DFT results

* ZnO (P63mc) with Ge on 2.78% of the Zn sites (1.2×10²¹ cm⁻³), periodic array of neutral dopants, at the undoped r2SCAN lattice, no spin-orbit coupling: HSE06 on r²SCAN geometries (remark: this method missed its lab check) m*_opt (electrons) 0.515 m0, unscreened Drude plasma energy 2.51 eV
* germanium (space group Fd-3m) substitutionally doped with phosphorus to 3.4×10²⁰ atoms/cm³ (0.781 atomic percent), neutral dopants in a periodic supercell, undoped r2SCAN lattice parameters, without SOC, CBM taken at L: r2SCAN meta-GGA (remark: the same calculation in HSE06 missed its lab check; the sampled k-points may miss some valleys) m*_opt (electrons) 0.148 m0, unscreened Drude plasma energy 1.78 eV